amorphous Ge0.6Hf0.4O1.22N0.52 on 4H-SiC by DFT-r2SCAN (remark: a learned potential made the glass) -> insulator density 6.144 g/cm³, insulator's optical permittivity 3.860
amorphous P0.9Hf0.1O2.45 on GaN by DFT-r2SCAN (remark: a learned potential made the glass) -> insulator density 2.386 g/cm³, insulator's optical permittivity 2.108
amorphous GaLaO3 on top of GaN by DFT-r2SCAN (remark: a learned potential made the glass) -> insulator density 5.607 g/cm³, insulator's optical permittivity 3.736
amorphous B0.9La0.1O1.5 on top of GaN by DFT-r2SCAN (remark: a learned potential made the glass) -> insulator density 2.353 g/cm³, insulator's optical permittivity 2.276
amorphous BexMg1−xO (x = 0.7) on top of GaN by DFT-r2SCAN (remark: a learned potential made the glass) -> insulator density 2.552 g/cm³, insulator's optical permittivity 2.672
amorphous Hf0.6Al0.4O1.8 on top of SiGe by DFT-r2SCAN (remark: a learned potential made the glass; this method failed its lab check) -> insulator density 6.799 g/cm³, insulator's optical permittivity 3.499
amorphous SiO0.8N0.8 on top of InGaP2 by DFT-r2SCAN (remark: a learned potential made the glass; this method failed its lab check) -> insulator density 2.489 g/cm³, insulator's optical permittivity 2.884
amorphous Ti0.6Zn0.4O1.6 on top of GaN by DFT-r2SCAN (remark: a learned potential made the glass) -> insulator density 4.059 g/cm³, insulator's optical permittivity 4.436